compound  space group  system  functional  remark  result
monoclinic BaPtO3 (barium platinate)  C2/m, monoclinic  -  DFT-r2SCAN  -  volume 15.4 Å^3/atom
tetragonal Ag2WS4 (silver tungsten sulfide)  I-42m, tetragonal  [100] axis strained uniaxially by +1%  DD-RSH-CAM  -  theoretical direct band gap 3.007 eV
tetragonal Y3Ir2Au  P4/mmm, tetragonal  -  DFT-PBEsol  -  out-of-plane (c-axis) ρλ product 14.79 10⁻¹⁶ Ω m²
monoclinic Ca4Pd4ZnAg  C2/m, monoclinic  -  optB86b-vdW  doubtful: it includes the strain energy of another functional's geometry  ΔE_f -0.66 eV atom⁻¹
rhombohedral YZn2Al  R-3m, rhombohedral  in the YPd2Al lattice  optB88-vdW  -  D(E) averaged from about 0.2 eV below to about 0.2 eV above E_F 0.404 states/eV per atom; average Fermi velocity 6.273 10⁵ m/s
monoclinic IrAl3  P2/c, monoclinic  -  DFT-r2SCAN  -  EPC constant λ 0.381; electronic MFP λ_e (T = 300 K) 8.846 nm
tetragonal Zn5Se4Te  I-4m2, tetragonal  -  DFT-PBEsol  -  volume 23.4 Å^3/atom
monoclinic Sr2Hf3O8  C2/m, monoclinic  -  DFT-r2SCAN  -  mass per unit volume 7.069 g cm⁻³; average nearest-neighbor distance 2.126 Å; unit-cell edge length a 11.86 Å; length of lattice vector b 6.516 Å; length of lattice vector c 5.451 Å; β angle of the conventional unit cell 110.7 deg
BaSr2CaTe4  P2/m  -  DFT-r2SCAN  -  ΔE_f -2.01 eV atom⁻¹
CAl4Cl6O  R3m  -  rVV10  -  volume 26.0 Å^3/atom
hexagonal SiGe  P6_3mc, hexagonal  -  PBE0-1/3  -  lowest optical-branch frequency at the BZ center (negative for an imaginary mode) 70.23 1/cm
tetragonal Hg2STe  I-42d, tetragonal  -  DFT-r2SCAN  -  VRH shear modulus G 14.09 GPa; Young's modulus (Voigt–Reuss–Hill average) 38.52 GPa; elastic stiffness coefficient c11 58.62 GPa; elastic stiffness coefficient c12 42.52 GPa; elastic stiffness coefficient c13 43.04 GPa; elastic stiffness coefficient c33 58.56 GPa